- VFe₄Rh [Cmmm, no. 65]: DFT-r2SCAN electric field gradient Vzz at V 0.47 ×10²¹ V/m², (Vxx − Vyy)/Vzz at the V site 0.33, V quadrupolar coupling magnitude 0.593 MHz, position of the highest-frequency peak in the vanadium NQR spectrum 0.126 MHz, electric field gradient Vzz at Rh 1.16 ×10²¹ V/m², (Vxx − Vyy)/Vzz at the Rh site 0.99
- ScZrCS [P6₃mc, no. 186]: DFT-r2SCAN free-carrier plasma frequency 3.89 eV, vF,rms 4.79 ×10⁵ m/s, product of electrical resistivity ρ and carrier mean free path λ 15.8 ×10⁻¹⁶ Ω m², plasma frequency along the direction where it is lowest 1.28 eV, largest intraband plasma frequency 4.68 eV, figure of merit ρλ along the optimal transport axis 11.0 ×10⁻¹⁶ Ω m²
- Y₆GeTe₃S₂ [C2/m, no. 12]: r²SCAN+rVV10 occupation n_4d per Y atom 2.1, occupation n_4s per Ge atom 1.3, germanium 4s band centre (filled states only, Fermi level at zero) -8.75 eV, occupation n_4p per Ge atom 3.2, germanium 4p band centre (filled states only, Fermi level at zero) -2.24 eV, occupation n_5s per Te atom 1.6
- Rb₂CuAuBr₆ [I4/mmm, no. 139]: r²SCAN+rVV10 energy above the ground-state hull 0.0 meV per atom, atomization energy per atom 2.87 eV atom⁻¹, density ρ 5.01 g/cc, SOC-corrected formation energy -1.019 eV atom⁻¹